DFT results

Crystal; Symmetry; Theory; Remark; E_f [eV atom⁻¹]
CdAg4Ge2S7; No. 9; r²SCAN+rVV10; -; -0.42
BiMnCa2O6; No. 12; AM05; doubtful: it includes the strain energy of another functional's geometry; -2.02